Calculated properties

fluorine adatom on zinc-precovered ruthenium (0001) (13.8 × 10¹⁴ Zn atoms/cm²), 1.02 nm² cell by RPBE//rev-vdW-DF2 (remark: the same calculation in rev-vdW-DF2 missed its lab check on clean surfaces; the surface itself rearranges) -> adsorption energy (negative if bound) -4.27 eV, change in adsorption energy from the clean surface (positive if weaker) -0.53 eV